Calculated properties

cesium lead fluoride CsPb2F5 (I-4m2) / PBE0 / volume: 22 A^3/atom
Sc-Rh-Cu-Zn compound ScRh2Cu5Zn2 (P4/mmm) / r2SCAN / volume: 13 A^3/atom
magnesium iron germanide Mg2Fe3Ge (R-3m) / PBE / formation energy: -0.1 eV/atom
tin sulfide SnS8 (I-4) / PBE / calculated Eg (direct): 2.21 eV
Fe2HfBr10 (P2/c) / r²SCAN+rVV10 (remark: the magnetic order is undecided) / magnetic moment: 0.0 μB/atom
CsPbBr3 (Pmmn) / the Bethe-Salpeter equation (on r²SCAN's bands) / BSE-calculated electron–hole binding energy of the lowest-lying spin-singlet exciton: 0.671 eV / first bright exciton energy above S1: 0.000 meV / total oscillator strength per unit volume of the lowest-energy bright exciton: 1.59 per nm³ / oscillator strength of the first bright exciton along its strongest polarization direction: 4.8 per nm³ / energy of the lowest singlet exciton relative to the lowest triplet: 262.1 meV; vs observed: CsPbBr3 (Pnma): exciton binding energy = 37 meV, or 0.037 eV
calcium nickel silicide CaNi2Si4 (I4/mmm) / r2SCAN / formation energy: -0.3 eV/atom
SnBa2OS3 (Ama2) / G0W0 from r²SCAN / calculated Eg,dir − Eg (G0W0, no excitonic effects): 0.02 eV
ordered K0.5Na2.5Bi (P4/mmm) / the RPA on formation and cohesion (on PBEsol's orbitals) / RPA-calculated E_form: -0.48 eV/atom / E_coh (RPA): 1.84 eV/atom
LiBS2 (lithium metathioborate) (I-42d) / PBE / volume: 15 A^3/atom
VKCl2F2 (P4/mbm) / r²SCAN+U / volume: 20 A^3/atom
Li3Cu2O4 (C2/m) / r2SCAN / largest site-resolved magnetic moment: 0.62 μ_B / magnetic polarization J: 0.00 T / FM stabilisation energy against the most favourable competing order: -11 meV per magnetic atom
AgBSe2 (I-42d) / PBE / magnetic moment: 0.0 μB/atom
rubidium copper beryllium chloride Rb2CuBeCl6 (P21/m), bands: r2scan, kelvin: 600 / r²SCAN+DMFT on the frontier bands at 600 K / instantaneous local magnetic moment along one axis from DMFT on the frontier bands: 1 μ_B
lead thorium oxide Pb2ThO4 (P4/nmm) / r²SCAN+rVV10 / formation energy: -2.5 eV/atom
magnesium zinc beryllium telluride MgZn2BeTe4 (P-42m) / HSEsol / formation energy: -0.6 eV/atom